First-principles data

With LDA, we obtain for monoclinic SrBaK₂I₆ [C2/m] (remark: doubtful: it includes the strain energy of another functional's geometry) a ΔEf of -1.92 eV/atom. With HSE06, we obtain for tetragonal TaTiSi [P4/nmm] a ΔEf of -0.58 eV/atom. Measurements on LaMg (Pm-3m) find a formation enthalpy of -4.3 kcal/mol (298 K). With optB88-vdW, we obtain for LaMg [Imma] a ΔEf of -0.10 eV/atom. With HSE06, we obtain for rhombohedral Hg₇S₂Se₃Te₂ [R3m] a ΔEf of -0.26 eV/atom. Calculations on monoclinic Sn₃ScC₃N [Pm] with HSE06 yield a ΔEf of 0.25 eV/atom. With optB86b-vdW, we obtain for tetragonal Pt₂CaBP [I4mm] a ΔEf of -0.66 eV/atom. Calculations on Nb3Pd [Pm-3n] with WC (remark: doubtful: it includes the strain energy of another functional's geometry) yield a ΔEf of -0.15 eV/atom. With HSE06, we obtain for tetragonal CdAg₂SiTe₄ [I-42m] a ΔEf of -0.28 eV/atom. With LDA, we obtain for cubic NbAlMg₄O₈ [F-43m] (remark: doubtful: it includes the strain energy of another functional's geometry) a ΔEf of -3.10 eV/atom. With r²SCAN, we obtain for tetragonal AlNaTe₂ [P-4m2] a ΔEf of -0.78 eV/atom. Calculations on tetragonal ZnMnLa₆N₂ [I4/mmm] with LDA yield a ΔEf of -0.60 eV/atom. With r²SCAN, we obtain for tetragonal AgK₅O₂Te [P4/mmm] a ΔEf of -1.15 eV/atom. With WC, we obtain for La2Ru3Pt [R-3m] (remark: doubtful: it includes the strain energy of another functional's geometry) a ΔEf of -0.38 eV/atom. With LDA, we obtain for orthorhombic MoTaSi₂ [Pmm2] a ΔEf of -0.31 eV/atom. With r²SCAN, we obtain for Mg2TiZn6 [P6/mmm] a ΔEf of -0.13 eV/atom. When Ga2Te3 (F-43m) is measured, the formation enthalpy is -199 kJ/mol (298 K, calorimetry). Calculations on Ga2Te3 [I41md] with r2SCAN+D3(BJ) (remark: doubtful: it includes the strain energy of another functional's geometry) yield a ΔEf of -0.36 eV/atom.